Computed values

ωB97X-D3(BJ) run on homogeneous gas reaction in which NiCl2 and AlH3 swap ligands to yield NiHCl and AlH2Cl finished: internuclear separation of the reacting Ni–Cl bond in the first reactant = 2.07 Å, MBO of the reacting Ni–Cl bond in reactant 1 = 1.15, Hirshfeld charge q_Ni in reactant 1 = 0.41 e, d(Al–H) of the reacting bond in the second reactant = 1.59 Å, Al-H Mayer BO (reacting bond, reactant 2) = 0.95, q(Al) (Hirshfeld, second reactant) = 0.49 e